Calculated properties

According to DFT-PBEsol, CaY3Pt4Mg2 [C2, monoclinic] has a cell volume per atom of 21.1 Å³ per atom. According to DFT-r2SCAN, Ca2MgN6C6O6 [R-3] has a cell volume per atom of 10.0 Å³ per atom. According to DFT (LDA), Zr6PtAg [Pm-3, cubic] has a cell volume per atom of 19.6 Å³ per atom. According to MACE-MPA-0 (machine-learned potential), MgHg3O4 [Cmcm, orthorhombic] (remark: doubtful: it relaxed to a cell whose proportions differ from the given one's by over 8%) has a cell volume per atom of 17.4 Å³ per atom.